the reaction CHCCCHCHC* → CCHCHC* + CHC* on Rh(211) precovered with 5.6 O per nm², 1.07 nm² cell by rev-vdW-DF2 (remark: this method missed its lab check on clean surfaces' barriers; the layer rearranges into a higher form than its reference, and a lower one may exist; the search may have missed a lower arrangement of the layer) → barrier height from the adsorbed reactant to the transition state 1.09 eV, reverse activation barrier from the separately adsorbed products 1.57 eV, TS energy shift, covered minus clean surface, gas-referenced 1.15 eV
*HCOOH → *CHOH + *O on Mo(321) predosed with fluorine to 10.8 atoms nm⁻², A = 1.11 nm² by optB88-vdW//rev-vdW-DF2 (remark: the same calculation in rev-vdW-DF2 missed its lab check on clean surfaces' barriers) → barrier height from the adsorbed reactant to the transition state 0.34 eV, reverse activation barrier from the separately adsorbed products 0.86 eV, TS energy shift, covered minus clean surface, gas-referenced 0.98 eV
the reaction N2H4* → NH2NH* + H* on Ru(10-15) precovered with 1.2 chd per nm², 1.69 nm² cell, chd: 1,3-cyclohexadiene by rev-vdW-DF2 (remark: this method missed its lab check on clean surfaces' barriers) → barrier height from the adsorbed reactant to the transition state 0.66 eV, reverse activation barrier from the separately adsorbed products 1.46 eV
CH<sub>2</sub>CHC* → CHCHC* + H* on Ir(100) by rev-vdW-DF2 (remark: this method missed its lab check) → barrier height from the adsorbed reactant to the transition state 0.53 eV